Calculated properties

With PBEsol, we obtain for the band of the O-H stretch of OH bonded to Si (2 modes per cell) at the reacting site before the step O-H* + SiMe3(OEt) → O-SiMe2(OEt)* + CH4 on amorphous SiO2 surface model (OH coverage = 4.1 nm⁻²) (1.5 nm² supercell) (remark: such values missed their lab check in r2SCAN+rVV10; one small patch, and a learned potential made the glass) a harmonic wavenumber (intensity-weighted mean) of 3743 cm-1.